Within r2SCAN+rVV10, the reaction O-H* + Ru(acac)3 → O-Ru(acac)2* + Hacac (Ru(acac)3 = tris(acetylacetonato)ruthenium) on amorphous Ta2O5 with 4.7 OH/nm² (surface cell area 1.27 nm²) (remark: one patch of a glass that a learned potential made; the slab has a lower form) is found to have a length of the new Ru-O bond in the product of 1.91 Å. Within r2SCAN+rVV10, the reaction O-H* + RuCpEt(CO)2 → O-RuEt(CO)2* + CpH (RuCpEt(CO)2 = dicarbonyl(cyclopentadienyl)(ethyl)ruthenium) on OH-covered Cu2O(100) (5.6 bridging OH per nm²), a model for native Cu oxide (surface cell area 1.43 nm²) is found to have a length of the new Ru-O bond in the product of 1.94 Å. The reaction Ru(chd)(CO)3 → Ru(chd)(CO)2* + CO (Ru(chd)(CO)3 = tricarbonyl(1,3-cyclohexadiene)ruthenium) on β-Si3N4(0001) surface with OH and NH densities of 6.0 and 6.0 nm⁻², respectively (surface cell area 1.50 nm²) was studied in r2SCAN+rVV10 (remark: the slab has a lower form), where its length of the new Ru-O bond in the product equals 2.35 Å. Within r2SCAN+rVV10, the reaction Ru(chd)(CO)3 → Ru(chd)(CO)2* + CO (Ru(chd)(CO)3 = tricarbonyl(1,3-cyclohexadiene)ruthenium) on amorphous HfO2 with 6.7 OH/nm² (surface cell area 1.19 nm²) (remark: one patch of a glass that a learned potential made) is found to have a length of the new Ru-O bond in the product of 2.35 Å. Within r2SCAN+rVV10, the reaction Ru(PhEt)(Et-chd) → Ru(PhEt)* + Et-chd (Ru(PhEt)(Et-chd) = (1-ethyl-1,4-cyclohexadiene)(ethylbenzene)ruthenium) on hydroxylated m-ZrO2(-111) with 4.5 bridging OH/nm² (surface cell area 1.33 nm²) (remark: a structure isn't fully relaxed) is found to have a length of the new Ru-O bond in the product of 2.09 Å. The reaction O-H* + RuCp2 → O-Ru(C5H5)* + CpH (first ligand exchange) on α-cristobalite SiO2(101) with 4.9 single silanols per nm² (1.63 nm² cell) was studied in r2SCAN+rVV10, where its length of the new Ru-O bond in the product equals 1.96 Å. The reaction Ru(chd)(CO)3 → Ru(chd)(CO)2* + CO (Ru(chd)(CO)3 = tricarbonyl(1,3-cyclohexadiene)ruthenium) on amorphous TiO2 with 4.1 OH/nm² (surface cell area 1.46 nm²) was studied in r2SCAN+rVV10 (remark: one patch of a glass that a learned potential made), where its length of the new Ru-O bond in the product equals 2.26 Å. Within r2SCAN+rVV10, the reaction Ru(EtCp)2 → Ru(EtCp)* + EtCp* (Ru(EtCp)2 = bis(ethylcyclopentadienyl)ruthenium) on model native oxide of W: a-WO3, 4.1 OH nm⁻² (surface cell area 1.46 nm²) (remark: one patch of a glass that a learned potential made) is found to have a length of the new Ru-O bond in the product of 1.99 Å and a length of the new C-W bond in the product of 2.50 Å. Within r2SCAN+rVV10, the reaction Ru(tmm)(CO)3 → Ru(tmm)(CO)2* + CO (Ru(tmm)(CO)3 = tricarbonyl(trimethylenemethane)ruthenium) on amorphous MoO3 surface bearing 4.1 OH groups per square nanometer, a model of the native oxide on Mo metal (surface cell area 1.46 nm²) (remark: may be too low, as electrons probably enter the slab's coarsely sampled conduction band; one patch of a glass that a learned potential made) is found to have a length of the new Ru-O bond in the product of 2.04 Å. The reaction Ru(tmm)(CO)3 → Ru(tmm)(CO)2* + CO (Ru(tmm)(CO)3 = tricarbonyl(trimethylenemethane)ruthenium) on amorphous InGaZnO4 with 6.9 OH per nm² (1.16 nm² cell) was studied in r2SCAN+rVV10 (remark: one patch of a glass that a learned potential made; the slab has a lower form), where its length of the new Ru-O bond in the product equals 2.23 Å.